First-principles data

DD-RSH-CAM gives a substitutional N impurity at the O site (N_O) in ceria (CeO2) (remark: this charge state isn't settled) a shortest N–O bond length, q = +5 of 1.24 Å, a displacement of N from the lattice site in charge state +5 of 2.36 Å, a shortest N–O bond length, q = +4 of 1.34 Å, a displacement of N from the lattice site in charge state +4 of 2.42 Å, a shortest N–O bond length, q = +3 of 1.24 Å and a displacement of N from the lattice site in charge state +3 of 0.27 Å. DD-RSH-CAM predicts that the N interstitial (N_i) in rutile (titanium dioxide) has a shortest N–O bond length, q = +3 of 1.22 Å, a shortest N–O bond length, q = -1 of 1.39 Å and a shortest N–Ti bond length, q = -3 of 1.96 Å. DD-RSH-CAM predicts that a substitutional N impurity at the O site (N_O) in monoclinic hafnium oxide (on the 4e site with 3 Hf + 1 O neighbours at a mean 2.19 Å) has a shortest N–O bond length, q = +5 of 1.23 Å, a displacement of N from the lattice site in charge state +5 of 1.17 Å, a shortest N–O bond length, q = +4 of 1.30 Å, a displacement of N from the lattice site in charge state +4 of 1.05 Å, a shortest N–O bond length, q = +3 of 1.24 Å and a displacement of N from the lattice site in charge state +3 of 0.93 Å. DFT-r2SCAN gives the N interstitial (N_i) in monoclinic gallium oxide a shortest N–O bond length, q = +3 of 1.21 Å, a shortest N–O bond length, q = +2 of 1.18 Å, a shortest N–O bond length, q = +1 of 1.24 Å, a shortest N–O bond length, q = 0 of 1.34 Å and a shortest N–O bond length, q = -1 of 1.48 Å. DFT-HSE06 gives a substitutional N impurity at the O site (N_O) in ordered Hf0.5Zr0.5O2 in P-1 (an ordered alloy, on the 2i site with 1 Hf + 2 Zr + 1 O neighbours at a mean 2.20 Å) a shortest N–O bond length, q = +5 of 1.24 Å, a displacement of N from the lattice site in charge state +5 of 2.17 Å, a shortest N–O bond length, q = +4 of 1.35 Å, a displacement of N from the lattice site in charge state +4 of 2.13 Å, a shortest N–O bond length, q = +2 of 1.39 Å and a displacement of N from the lattice site in charge state +2 of 0.93 Å. DD-RSH-CAM predicts that the N interstitial (N_i) in YAG garnet (remark: this charge state isn't settled) has a shortest N–O bond length, q = +3 of 1.22 Å, a shortest N–O bond length, q = +2 of 1.32 Å, a shortest N–O bond length, q = 0 of 1.33 Å, a shortest N–O bond length, q = -1 of 1.45 Å and a shortest N–Al bond length, q = -3 of 1.79 Å.